formula & system & method & remark & result \\
\hline
wurtzite AlN alloyed with Li and Si at 4.17% and 8.33% of the cation sites, respectively & stress-free, one quasi-random Al42Si4Li2N48 cell, uniform polarization reversal through the layered hexagonal structure & r2SCAN+rVV10 & not checked against measurements & switching barrier 230.6 meV per formula unit; energy of the reversed state relative to the start, with the dopants left in place -3.2 meV per formula unit; spontaneous polarization (half the charge switched along c) 135.9 μC/cm² \\
polar Pca2₁ phase of Hf$_{0.5}$Zr$_{0.5}$O$_2$ with 12.5 cat.% Ti & (111) film at 0% biaxial strain, one quasi-random Hf14Zr14Ti4O64 cell, uniform polarization reversal with oxygen crossing the cation planes, through Pbcm & HSE06 on r2SCAN+rVV10 geometries & not checked against measurements & switching barrier 148.2 meV per formula unit \\
anion-substituted WZ Zn$_{0.67}$Mg$_{0.33}$O ([S] = 8.33% of anions) & stress-free, one quasi-random Zn32Mg16O44S4 cell, uniform polarization reversal through the layered hexagonal structure & r2SCAN & not checked against measurements & switching barrier 104.0 meV per formula unit; energy of the reversed state relative to the start, with the dopants left in place 7.1 meV per formula unit; spontaneous polarization (half the charge switched along c) 79.8 μC/cm² \\
Pca2₁ Hf$_{0.5}$Zr$_{0.5}$O$_2$ with 6.25% Ca on cation sites, compensated by vacancies on 3.12% of O sites & (111) film at +2% biaxial strain, one quasi-random Hf15Zr15Ca2O62 cell, lowest unconstrained path found for polarization reversal in 32 formula units & HSE06 on r2SCAN+rVV10 geometries & not checked against measurements & switching barrier 32.8 meV per formula unit \\
cation-codoped polar orthorhombic HfO$_2$ containing La (3.12% of cation sites) and P (3.12% of cation sites) & stress-free, one quasi-random Hf30LaPO64 cell, uniform polarization reversal with oxygen crossing the cation planes, through Pbcm & LDA & not checked against measurements & switching barrier 166.4 meV per formula unit; energy of the reversed state relative to the start, with the dopants left in place 6.2 meV per formula unit; spontaneous polarization (half the charge switched along c) 72.8 μC/cm² \\
wurtzite AlN with Be on 16.7% of the cation sites and Si on 16.7% of the cation sites & stress-free, one quasi-random Al32Be8Si8N48 cell, uniform polarization reversal through the layered hexagonal structure & HSE06 on r2SCAN+rVV10 geometries & not checked against measurements & switching barrier 302.7 meV per formula unit \\
wurtzite AlN alloyed with Li and Hf at 12.5% and 25% of the cation sites, respectively & stress-free, one quasi-random Al30Hf12Li6N48 cell, uniform polarization reversal through the layered hexagonal structure & r2SCAN & not checked against measurements & switching barrier 47.4 meV per formula unit; energy of the reversed state relative to the start, with the dopants left in place 0.0 meV per formula unit; spontaneous polarization (half the charge switched along c) 103.0 μC/cm² \\
polar orthorhombic (Pca21) ZrO$_2$ with Y on 6.25% of the cation sites and H on 3.12% of the anion sites & stress-free, one quasi-random Zr30Y2O62H2 cell, uniform polarization reversal with oxygen crossing the cation planes, through Pbcm & LDA & not checked against measurements & switching barrier 127.6 meV per formula unit; energy of the reversed state relative to the start, with the dopants left in place -0.1 meV per formula unit; spontaneous polarization (half the charge switched along c) 65.5 μC/cm² \\
cation-codoped polar orthorhombic ZrO$_2$ containing Ga (3.12% of cation sites) and V (3.12% of cation sites) & stress-free, one quasi-random Zr30GaVO64 cell, uniform polarization reversal with the polar and spacer layers swapping roles & HSE06 on r2SCAN+rVV10 geometries & not checked against measurements & switching barrier 18.1 meV per formula unit \\
Pca2₁ ZrO$_2$ with 6.25% La on cation sites, compensated by vacancies on 1.56% of O sites & (111) film at 0% biaxial strain, one quasi-random Zr30La2O63 cell, uniform polarization reversal with the polar and spacer layers swapping roles & r2SCAN+rVV10 & not checked against measurements & switching barrier 36.6 meV per formula unit; energy of the reversed state relative to the start, with the dopants left in place 27.2 meV per formula unit; spontaneous polarization (half the charge switched along c) 45.4 μC/cm²; spontaneous polarization (normal to the film) 26.4 μC/cm² \\
wurtzite GaN alloyed with Mg and Hf at 8.33% and 8.33% of the cation sites, respectively & (0001) film at -2% biaxial strain, one quasi-random Ga40Mg4Hf4N48 cell, lowest unconstrained path found for polarization reversal in 48 formula units & LDA & not checked against measurements & switching barrier 113.5 meV per formula unit \\
wurtzite ZnO with La on 12.5% of the cation sites and compensating vacancies on 6.25% of the cation sites & stress-free, one quasi-random Zn39La6O48 cell, uniform polarization reversal through the layered hexagonal structure & r2SCAN+rVV10 & not checked against measurements & switching barrier 139.8 meV per formula unit; energy of the reversed state relative to the start, with the dopants left in place 23.5 meV per formula unit; spontaneous polarization (half the charge switched along c) 83.7 μC/cm² \\
w-Zn$_{0.67}$Mg$_{0.33}$O:Sr with Sr at 4.17% of cation sites & stress-free, one quasi-random Zn30Mg16Sr2O48 cell, uniform polarization reversal through the layered hexagonal structure & HSE06 on r2SCAN+rVV10 geometries & not checked against measurements & switching barrier 79.3 meV per formula unit \\
wurtzite ZnO alloyed with Li and Al at 8.33% and 8.33% of the cation sites, respectively & stress-free, one quasi-random Zn40Li4Al4O48 cell, uniform polarization reversal through the layered hexagonal structure & LDA & not checked against measurements & switching barrier 75.2 meV per formula unit; energy of the reversed state relative to the start, with the dopants left in place -0.2 meV per formula unit; spontaneous polarization (half the charge switched along c) 87.8 μC/cm² \\
wurtzite ZnO with S on 4.17% of the anion sites & stress-free, Zn48O46S2 cell, lowest unconstrained path found for polarization reversal in 48 formula units & r2SCAN & not checked against measurements & switching barrier 58.1 meV per formula unit \\
wurtzite AlN alloyed with Zn and Hf at 16.7% and 16.7% of the cation sites, respectively & (0001) film at -2% biaxial strain, one quasi-random Al32Zn8Hf8N48 cell, uniform polarization reversal through the layered hexagonal structure & r2SCAN+rVV10 & not checked against measurements & switching barrier 455.4 meV per formula unit; energy of the reversed state relative to the start, with the dopants left in place -8.2 meV per formula unit; spontaneous polarization (half the charge switched along c) 131.8 μC/cm² \\
Pca2₁ Hf$_{0.25}$Zr$_{0.75}$O$_2$ with 6.25% Gd on cation sites, compensated by vacancies on 1.56% of O sites & stress-free, one quasi-random Zr23Hf7Gd2O63 cell, uniform polarization reversal through the tetragonal structure & HSE06 on r2SCAN+rVV10 geometries & not checked against measurements & switching barrier 37.9 meV per formula unit \\
w-AlN:Y with Y at 33.3% of cation sites & (0001) film at -3% biaxial strain, one quasi-random Al32Y16N48 cell, uniform polarization reversal through the layered hexagonal structure & LDA & not checked against measurements & switching barrier 476.1 meV per formula unit; energy of the reversed state relative to the start, with the dopants left in place 3.6 meV per formula unit \\
Pca2₁ HfO$_2$ with 6.25% Sr on cation sites, compensated by vacancies on 3.12% of O sites & (111) film at 0% biaxial strain, one quasi-random Hf30Sr2O62 cell, lowest unconstrained path found for polarization reversal in 32 formula units & r2SCAN & not checked against measurements & switching barrier 29.5 meV per formula unit \\
Pca2₁ Hf$_{0.75}$Zr$_{0.25}$O$_2$ with 6.25% Al on cation sites, compensated by vacancies on 1.56% of O sites & stress-free, one quasi-random Hf23Zr7Al2O63 cell, uniform polarization reversal with oxygen crossing the cation planes, through Pbcm & PBEsol & not checked against measurements & switching barrier 146.7 meV per formula unit; energy of the reversed state relative to the start, with the dopants left in place 9.3 meV per formula unit; spontaneous polarization (half the charge switched along c) 71.4 μC/cm² \\
wurtzite AlN alloyed with In and Y at 16.7% and 16.7% of the cation sites, respectively & stress-free, one quasi-random Al32In8Y8N48 cell, lowest unconstrained path found for polarization reversal in 48 formula units & PBEsol & not checked against measurements & switching barrier 66.3 meV per formula unit \\
Pca2₁ Hf$_{0.5}$Zr$_{0.5}$O$_2$ with 3.12% Ba on cation sites, compensated by vacancies on 1.56% of O sites & (001) film at +1% biaxial strain, one quasi-random Zr16Hf15BaO63 cell, uniform polarization reversal with oxygen crossing the cation planes, through Pbcm & r2SCAN & not checked against measurements & switching barrier 161.8 meV per formula unit; energy of the reversed state relative to the start, with the dopants left in place 0.9 meV per formula unit; spontaneous polarization (half the charge switched along c) 67.3 μC/cm² \\
Hf/C co-substituted wurtzite Al$_{0.75}$Sc$_{0.25}$N (4.17% of cation sites Hf, 4.17% of anion sites C) & stress-free, one quasi-random Al34Sc12Hf2C2N46 cell, lowest unconstrained path found for polarization reversal in 48 formula units & HSE06 on r2SCAN+rVV10 geometries & not checked against measurements & switching barrier 58.4 meV per formula unit \\
wurtzite Al0.67Sc0.33N with Zn on 8.33% of the cation sites and Hf on 8.33% of the cation sites & stress-free, one quasi-random Al24Sc16Hf4Zn4N48 cell, uniform polarization reversal through the layered hexagonal structure & HSE06 on r2SCAN+rVV10 geometries & not checked against measurements & switching barrier 45.5 meV per formula unit \\
Pca2₁ Hf$_{0.5}$Zr$_{0.5}$O$_2$ with 3.12% Sr on cation sites, compensated by vacancies on 1.56% of O sites & (001) film at -1% biaxial strain, one quasi-random Zr16Hf15SrO63 cell, uniform polarization reversal with oxygen crossing the cation planes, through Pbcm & r2SCAN+rVV10 & not checked against measurements & switching barrier 143.4 meV per formula unit; energy of the reversed state relative to the start, with the dopants left in place 0.7 meV per formula unit; spontaneous polarization (half the charge switched along c) 64.3 μC/cm² \\
cation-codoped polar orthorhombic ZrO$_2$ containing La (12.5% of cation sites) and Mo (6.25% of cation sites) & stress-free, one quasi-random Zr26La4Mo2O64 cell, uniform polarization reversal with oxygen crossing the cation planes, through Pbcm & PBEsol & not checked against measurements & switching barrier 142.3 meV per formula unit; energy of the reversed state relative to the start, with the dopants left in place 0.3 meV per formula unit; spontaneous polarization (half the charge switched along c) 74.7 μC/cm² \\